Computed values

Calculations on TaSi2 (#180) (0.2 at% Si above stoichiometry) with RPBE + dilute-defect thermodynamics (remark: the same calculation in r2SCAN missed its lab check on diffusion in compounds; a lower path may exist) yield a total effective activation energy (vacancy formation plus migration) for diffusion perpendicular to the c axis by Ta vacancies at 300 °C of 4.98 eV, an effective activation energy for diffusion in the basal plane via the Si antisite-vacancy pair at 300 °C (formation + migration) of 4.67 eV, an in-plane (⟂ c) effective diffusion activation energy at 300 °C, divacancy mechanism, including formation and migration terms of 5.39 eV and a Q_eff (E_f + E_m) for diffusion via Ta interstitials, ⊥ c, 300 °C of 9.08 eV.
With r²SCAN + dilute-defect thermodynamics, we obtain for TaAl3 (#139) (Ta-rich by 0.2 at.%, D0_22 phase) (remark: this method missed its lab check on diffusion in compounds; a lower path may exist) a total effective activation energy (vacancy formation plus migration) for diffusion perpendicular to the c axis by Ta vacancies at 300 °C of 6.97 eV and an in-plane (⟂ c) effective diffusion activation energy at 300 °C, divacancy mechanism, including formation and migration terms of 6.21 eV.
Calculations on Ta2Si (#140) (0.2 at% Si above stoichiometry) with PBEsol + dilute-defect thermodynamics (remark: the same calculation in r2SCAN missed its lab check on diffusion in compounds) yield a total effective activation energy (vacancy formation plus migration) for diffusion perpendicular to the c axis by Ta vacancies at 300 °C of 4.95 eV, an in-plane (⟂ c) effective diffusion activation energy at 300 °C, divacancy mechanism, including formation and migration terms of 7.35 eV and a Q_eff (E_f + E_m) for diffusion via Ta interstitials, ⊥ c, 300 °C of 9.31 eV.